DFT results

## Zn<sub>2</sub>LaSrSi<sub>2</sub> (space group P-3m1, no. 164)
BLYP results
E<sub>f</sub>: -0.57 eV/atom